Simulation summary

CCSD(T)//ωB97X-D3(BJ) run on electron-induced dipolar dissociation of gaseous AuF₂ into F⁻ and AuF⁺ (remark: not checked against measurements) finished: thermochemical threshold Eth(0 K) = 10.49 eV
ωB97M-V//ωB97X-D3(BJ) run on gas-phase ion-pair formation e⁻ + SiMe2(NHtBu) → SiMe(NHtBu)⁺ + CH3⁻ + e⁻ (remark: not checked against measurements) finished: thermochemical threshold Eth(0 K) = 9.38 eV
B2GP-PLYP-D3(BJ)//ωB97X-D3(BJ) run on appearance of H⁺ from gaseous WHCl₃ under electron impact (co-products: WCl₃ + 2 e⁻) (remark: not checked against measurements) finished: thermochemical threshold Eth(0 K) = 16.38 eV
B2GP-PLYP-D3(BJ)//ωB97X-D3(BJ) run on the gas-phase dissociative ionization e⁻ + SbFCl2 → SbCl2⁺ + F + 2 e⁻ (remark: not checked against measurements) finished: thermochemical threshold Eth(0 K) = 12.87 eV
B2GP-PLYP-D3(BJ)//ωB97X-D3(BJ) run on reaction RuF(CO)(g) + e⁻ → RuF⁻(g) + CO(g) (remark: not checked against measurements) finished: thermochemical threshold Eth(0 K) = 0.79 eV
B2GP-PLYP-D3(BJ)//ωB97X-D3(BJ) run on gas-phase dissociative ionization e⁻ + Hf(OEt)4 → Hf(OEt)3 + OEt⁺ (rearranged) + 2 e⁻ (remark: not checked against measurements) finished: thermochemical threshold Eth(0 K) = 11.45 eV
r2SCAN-D4//ωB97X-D3(BJ) run on gas-phase dissociative electron attachment e⁻ + BMe(NEtMe) → BMe + NEtMe⁻ (remark: not checked against measurements) finished: thermochemical threshold Eth(0 K) = 3.80 eV
r2SCAN-D4//ωB97X-D3(BJ) run on gas-phase ion-pair formation e⁻ + WOCl4(NCMe) → WOCl3(NCMe)⁺ + Cl⁻ + e⁻, NCMe: acetonitrile (remark: not checked against measurements) finished: thermochemical threshold Eth(0 K) = 6.44 eV
B2GP-PLYP-D3(BJ)//ωB97X-D3(BJ) run on electron-induced dipolar dissociation of gaseous SiOClBr into Br⁻ and SiOCl⁺ (remark: not checked against measurements) finished: thermochemical threshold Eth(0 K) = 9.58 eV
PBE0-D3(BJ)//ωB97X-D3(BJ) run on the gas-phase dissociative electron attachment e⁻ + Co(CO)(NO)(SMe2) → Co(CO)(SMe2) + NO⁻ (remark: not checked against measurements) finished: thermochemical threshold Eth(0 K) = 1.77 eV
B2GP-PLYP-D3(BJ)//ωB97X-D3(BJ) run on gas-phase dissociative electron attachment e⁻ + Mo(NtBu)(OH)2 → Mo(NtBu)(OH) + OH⁻ (remark: not checked against measurements; a ground state's spin is unsure) finished: thermochemical threshold Eth(0 K) = 2.64 eV
ωB97M-V//ωB97X-D3(BJ) run on gas-phase dissociative ionization e⁻ + W(tBu)Cl5 → W(tBu)Cl4 + Cl⁺ + 2 e⁻ (remark: not checked against measurements) finished: thermochemical threshold Eth(0 K) = 14.69 eV
B2GP-PLYP-D3(BJ)//ωB97X-D3(BJ) run on gas-phase dissociative electron attachment e⁻ + Sn(O)Me2 → SnMe2⁻ + O (remark: not checked against measurements) finished: thermochemical threshold Eth(0 K) = 2.96 eV
r2SCAN-D4//ωB97X-D3(BJ) run on gas-phase ion-pair formation e⁻ + MoOCl(NEt2) → MoOCl⁻ + NEt2⁺ (rearranged) + e⁻ (remark: not checked against measurements; a ground state's spin is unsure) finished: thermochemical threshold Eth(0 K) = 7.26 eV
ωB97M-V//ωB97X-D3(BJ) run on gas-phase dissociative ionization e⁻ + SiHMeCl2 → SiMeCl2 + H⁺ + 2 e⁻ (remark: not checked against measurements) finished: thermochemical threshold Eth(0 K) = 17.41 eV
r2SCAN-D4//ωB97X-D3(BJ) run on gas-phase dissociative ionization e⁻ + Te(SiMe3)F → TeF + SiMe3⁺ + 2 e⁻ (remark: not checked against measurements) finished: thermochemical threshold Eth(0 K) = 9.01 eV